Calculated properties

## monoclinic BiCu₅O₅ in C2/m, No. 12
DFT-r2SCAN results
first-shell ⟨d⟩ at the Cu site: 2.162 Å